First-principles data

| Compound | Symmetry | System | Method | Result | lab value |
|---|---|---|---|---|---|
| tetragonal IrO4Ti | I-4m2, no. 119 | - | PBEsol | density of states within about 0.2 eV of the Fermi energy 0.598 states/eV per atom | - |
| cubic Ag2LaMg | Fm-3m, no. 225 | - | PBEsol | density of states within about 0.2 eV of the Fermi energy 0.883 states/eV per atom; average electron speed at the Fermi level 4.170 10⁵ m/s | - |
| hexagonal GaSe | P-6m2, no. 187 | two-dimensional (2D) nanosheet, 3-layer stack | PBE+D3(BJ) | electron affinity χ 4.1 eV | GaSe (phase not stated): electron affinity = 3.35 eV |
| PbSnSSe | R3m | (11-20) surface, 6.3 Å film | HSE06 | electron affinity χ 3.8 eV | - |